## Si(001)–SiO2 interface model 3, Si atom (bonded to 1 H at 1.69 Å and 4 Si at 2.34 to 2.49 Å; bonded to the added H; 7.8 Å into the Si from the interface) at interstitial H (charge -1; 8.9 Å into the Si from the interface) in a stack
HSE06 results
remark: one small model of the interface
ground-state intrinsic atomic orbital charge q_IAO of Si: 0.08 e